Calculated properties

With PBEsol + Landauer transport, we obtain for Ru(hcp)(0001) / a-TaN, about 5 Å, melt-quenched / Ru(hcp)(0001) (lowest-E of 3 small models, layers in order from the bottom up, parallel close-packed rows) (remark: the same calculation in r2SCAN missed its lab check on sharp joins of pure metals; a learned potential made the glass) a specific resistance (resistance × area) of 2.35 fΩ m², an average probability of electron reflection of 79.8 % and an area-normalised Landauer conductance, G/A of 0.3397 ×10¹⁵ S/m².

Calculations on the stacking fault on (1 1 0) with displacement vector 1/4[1 -1 1] in C11b WSi2 with PBEsol + Landauer transport (remark: the same calculation in r2SCAN missed its lab check on pure metals' clean boundaries; sensitive to the cell, as the crystal has few channels) yield a specific resistance (resistance × area) of 21.7 fΩ m², an average probability of electron reflection of 74.9 % and an area-normalised Landauer conductance, G/A of 0.03453 ×10¹⁵ S/m².

Calculations on the Σ5 (210)[001] symmetric tilt grain boundary in CsCl-type RhAl with PBEsol + Landauer transport (remark: the same calculation in r2SCAN missed its lab check on pure metals' clean boundaries) yield a specific resistance (resistance × area) of 3.24 fΩ m², an average probability of electron reflection of 59.1 % and an area-normalised Landauer conductance, G/A of 0.1826 ×10¹⁵ S/m².

With PBEsol + Landauer transport, we obtain for the Al-terminated θ-CuAl2(110) / 3.3 Cl atoms per nm² / Al2-terminated θ-CuAl2(110) junction (listed from the bottom up, close-packed rows parallel) (remark: the same calculation in r2SCAN missed its lab check on sharp joins of pure metals; an idealized interface; may not be converged; a lower structure may exist) a specific resistance (resistance × area) of 1.32 fΩ m², an average probability of electron reflection of 54.8 % and an area-normalised Landauer conductance, G/A of 0.4169 ×10¹⁵ S/m².

With r2SCAN + Landauer transport, we obtain for the C54 TiSi2(001) / CsCl-type IrAl(110) junction (stack reads bottom to top, 5-to-8 surface-cell matching with strain ≤ 1.2%, crystal-to-crystal rotation of close-packed rows 23°, lattice constants a < b < c) (remark: this method missed its lab check on sharp joins of pure metals; an idealized interface) a specific resistance (resistance × area) of 6.18 fΩ m², a mean electron reflection coefficient for incidence from the bottom TiSi2 layer of 78.2 %, a R̄ (incident from the upper IrAl) of 63.1 % and an area-normalised Landauer conductance, G/A of 0.1143 ×10¹⁵ S/m².

Calculations on the Σ55 (756)[11-2] symmetric tilt grain boundary in bcc W with PBEsol+SOC + Landauer transport (remark: the same calculation in r2SCAN missed its lab check) yield a specific resistance (resistance × area) of 1.40 fΩ m², an average probability of electron reflection of 52.5 % and an area-normalised Landauer conductance, G/A of 0.3756 ×10¹⁵ S/m².

With r2SCAN + Landauer transport, we obtain for the Σ59 (7-13)[11-2] symmetric tilt grain boundary in rock-salt TaC (remark: this method missed its lab check on pure metals' clean boundaries; may not be converged) a specific resistance (resistance × area) of 1.37 fΩ m², an average probability of electron reflection of 59.0 % and an area-normalised Landauer conductance, G/A of 0.4306 ×10¹⁵ S/m².

With r2SCAN + Landauer transport, we obtain for the asymmetric 43.2° grain boundary (5 -8 4)/(-10 -2 1) (Σ35) in fluorite NiSi2 (remark: this method missed its lab check on pure metals' clean boundaries; a form of nearly equal energy has another resistance) a specific resistance (resistance × area) of 4.71 fΩ m², a 1 − T̄ for electrons incident from the (5 -8 4) grain (T̄ = mean transmission probability) of 72.8 %, a 1 − T̄ for electrons incident from the (-10 -2 1) grain (T̄ = mean transmission probability) of 70.7 % and an area-normalised Landauer conductance, G/A of 0.1524 ×10¹⁵ S/m².